DFT results

According to r²SCAN+rVV10, Sn₃La₁₀Sb₃ (P6̄2m) has a volume per atom of 33.5 A^3/atom.
According to r2SCAN, a (101) slab of Ir₃Si (I4/mcm) has a H₂O adsorption energy (r2SCAN) of -0.68 eV, a NH₃ adsorption energy (r2SCAN) of -1.37 eV and a r2SCAN adsorption energy difference (H₂O minus NH₃) of 0.687 eV.
At the PBEsol level, Sn₄Pd₆La (P6̄m2) shows a ΔEf of -0.68 eV per atom.
According to band alignment (HSE06, as a correction to r²SCAN+rVV10), a (0001) slab of aluminum monoselenide (P6₃/mmc) has a HER driving force of conduction-band electrons at pH 7 from HSE06 of 0.05 eV, a HSE06 driving force for water oxidation at pH 7 of 0.34 eV and a min(HER margin, OER margin) at pH = 7 (HSE06, most stable surface) of 0.05 eV.
According to r2SCAN, Zr₆ON₅ (C2/m) has a magnetic moment of 0.00 μB per atom.
At the r2SCAN level, AuPN₂ (I4̄2d) shows a ΔEf of 0.15 eV per atom.
At the r2SCAN level, Hg3TeSe2 (Imm2) shows a bulk modulus of 46 GPa.
According to r²SCAN+rVV10, the (010) surface of In7TaSe20 (P1) has a γ_surf of 0.15 J m-2.
At the r2SCAN level, a (100) slab of Rh₂LiAs (Fm3̄m) shows a WF of 3.52 eV.
According to r2SCAN, BaSrZrNbO6 (F-43m) has a ΔEf of -3.31 eV per atom.
According to r²SCAN+rVV10, Zr₂ScSi₂ (P4/mbm) has a modulus of elasticity in shear of 91 GPa and a Young's modulus of 220 GPa.
At the HSE06 level, Cu2ZnSnS4 (Pmn21) shows a theoretical minimum direct band gap of 1.22 eV and a theoretical SOC-corrected band gap of 1.22 eV.